DFT results

HSE gives the (110) cubic SnCuPdSc surface [#216] (9.1 Å thin film) an electronic DOS in a window of about ±0.2 eV centered on the Fermi energy of 0.267 states/eV per atom.